Within MACE-MPA-0+D3(BJ) (machine-learned potential), Na3LiCl3Br in P4/mmm (remark: doubtful: the cell and its end members may not have kept one structure) is found to have a mixing enthalpy with respect to Pm-3m Li4Cl3Br and Pm-3m Na4Cl3Br of 21.69 meV per atom.